DFT results

With HISS, we obtain for Ca<sub>2</sub>ZnNiRu (No. 8) (remark: doubtful) a mixing energy relative to Ca<sub>2</sub>ZnNi<sub>2</sub> and Ca<sub>2</sub>ZnRu<sub>2</sub> in the Immm structure of -5.648 meV per atom.